Calculated properties

Sb(0001) (R-3m)/YH2(111) (Fm-3m) stack by r²SCAN+rVV10 -> work of separation 0.780 J/m², shortest distance across 3.06 Å, contact potential 1.19 eV
R-3 In6WO12(11-20) on I4/mmm Cs2HgO2(101), fit 2 by r²SCAN+rVV10 with HSE06 band edges -> valence offset (film less substrate) -0.417 eV, conduction offset (film less substrate) -0.104 eV
WC(11-20) (P-6m2)/AgGaTe2(101) (I-42d) stack by r²SCAN+rVV10 -> shortest distance across 2.02 Å, interface dipole -0.0648 eV
Zn4SeS3 [I-42m, tetragonal] by r2SCAN meta-GGA -> volume 20.3 Å³/atom
WO3(001) (P4/nmm)/C(100) (Fd-3m) stack by r²SCAN+rVV10 -> shortest distance across 1.26 Å
SmSF(001) (P4/nmm) with an As2Te3(100) (C2/m) overlayer by r²SCAN+rVV10 with HSE06 band edges (remark: 4f levels left out) -> valence offset (film less substrate) 1.78 eV, conduction offset (film less substrate) 0.408 eV
Bi2MoO6(100) (Pca21)/SrBi2Ta2O9(100) (Cmc21) stack by r²SCAN+rVV10 -> shortest distance across 1.84 Å, interface dipole -0.444 eV
GeSn (Sn content 12.5%)/Si0.34375Ge0.5625Sn0.09375 heterostructure grown on Si0.1875Ge0.8125(001) by HSE06 + spin-orbit coupling -> electron barrier from the first layer into the second 0.0324 eV, hole barrier from the first layer into the second 0.395 eV, calculated second layer's gap 0.780 eV